Simulation summary

Crystal & Case & Functional & Remark & Result \\
\hline
clean 2×1-reconstructed Si(001) surface & band of the rock of PH2 bonded to Si (one mode per cell) at the reacting site after the step PH3(g) → PH2* + H* (at the two atoms of one dimer (bare Si and bare Ge)), 2.4 nm² cell & rev-vdW-DF2 & not checked against measurements; the product may have lower forms & I$_{IR}$ per cell (E ⊥ surface) 2.1 km/mol \\
amorphous SiO$_{2}$ surface with 4.1 OH groups per nm² & band of the antisymmetric deformation of CH3 bonded to Si (4 modes per cell) at the reacting site after the step O-H* + SiMe3(NMe2) → O-SiMe2(NMe2)* + CH4, 1.5 nm² cell & PBEsol & not checked against measurements; one small patch, and a learned potential made the glass; the product may have lower forms; rough, from few k-points & infrared intensity per cell, sum of the two in-plane polarizations 29 km/mol \\